Simulation summary

| Crystal | Symmetry | Case | Functional | Remark | Result | expt. |
|---|---|---|---|---|---|---|
| InGaSSe | - | sheet, two layers, turned 180°, Se over a hollow | PBE+D3(BJ) | doubtful | electron affinity 4.68 eV | - |
| RuCoZnGe | F-43m | - | SevenNet-l3i5 (machine-learned potential) | - | atomic volume 12.9 A^3/atom | - |
| ordered InP₀.₅Sb₀.₅ | R3m | - | LDA+SOC | - | DOS within ~0.4 eV of EF 0.083 states/eV per atom | - |
| AsNb₃P₂ | Imm2 | - | PBE | - | atomic volume 16.5 A^3/atom | - |
| HfOSZr | P3m1 | 1 + 1 superlattice | optB88-vdW | - | heat of formation -2.08 eV per atom | - |
| MoTe2 | - | sheet, two layers, turned 180°, Te over Te | LDA | - | ionisation energy 5.10 eV | - |
| Cl₂Co | - | two-dimensional structure, two layers, parallel, Cl over Co | rev-vdW-DF2 | - | largest atomic spin magnetic moment 2.482 μ_B; adhesion energy between the two layers 0.228 J/m^2 | - |
| HfGeZr2O8 | P1 | 1 + 1 superlattice | r2SCAN | doubtful: it includes the strain energy of another functional's geometry | heat of formation -3.30 eV per atom | - |
| As₂CdLaLi | Pmmm | - | PBEsol | - | atomic volume 21.1 A^3/atom | - |
| BiSbTe3 | - | sheet, two layers, turned 180°, Te over a deeper Te | HSE06@PBE | - | computed band gap 0.77 eV | - |
| InGaSbBi | P3m1 | 3 + 3 superlattice | PET-MAD-S 1.6 (machine-learned potential) | - | arithmetic mean of the Voigt and Reuss shear moduli 22.52 GPa; Young's modulus (Voigt–Reuss–Hill average) 57.01 GPa | - |
| rock-salt BaTe | Fm3̄m | - | PBE | - | effective mass of electrons 0.37 m_e | - |
| InScSTe2 | - | sheet, two layers, parallel, S over In | PBE+D3(BJ) | - | adhesion energy between the two layers 0.352 J/m^2 | - |
| ordered Zr₂CSe₀.₅S₀.₅ | P6̄m2 | 1 + 1 superlattice | r2SCAN | - | DOS within ~0.4 eV of EF 0.235 states/eV per atom | - |
| Hf2GeSiO8 | I-4 | - | r2SCAN | - | lattice parameter a 4.780 Å; c-axis lattice parameter 10.45 Å; mass per unit volume 8.147 g/cc; average nearest-neighbor distance 1.781 Å; mean separation ⟨d⟩ between hafnium and its 8 closest neighbors 2.186 Å | - |
| AlGaO₃ | Cm | - | revPBE | - | effective mass of electrons 0.30 m_e | - |
| Hf2Zr2H7O | Cmm2 | 1 + 1 superlattice | PBE | - | atomic volume 9.4 A^3/atom | - |
| CuLiO₆Ta₂ | R3̄ | 2 + 2 superlattice | PBE | - | hole effective mass (harmonic mean over directions) 2.411 m_e | - |
| B₃Fe₂Ni | Cmcm | - | PBEsol | doubtful: the average over energy may be far from the value at the Fermi level itself, and can even change the other way | DOS within ~0.4 eV of EF 0.574 states/eV per atom; spin polarization near EF -23.62 % | - |
| PbSb₂Te₄ | - | two-dimensional structure, two layers, parallel, Te over a deeper Te | HSEsol | - | ionisation energy 5.08 eV | - |
| BSb | - | two-dimensional structure, two layers, turned 180°, Sb over Sb | HSE06 | doubtful | work function φ 4.31 eV | - |
| ordered LaBr₁.₅Cl₁.₅ | P6̄ | 3 + 3 superlattice | r2SCAN | - | computed band gap 3.88 eV | - |
| Ga2TeSe | - | sheet, two layers, parallel, Te over Se | r2SCAN+D3(BJ) | doubtful | ionisation energy 5.70 eV | - |
| cristobalite-like GeSe2 | I-42d | - | PW91 | - | computed band gap 1.39 eV | GeSe2 (amorphous): optical gap 2.2 eV (optical absorption) |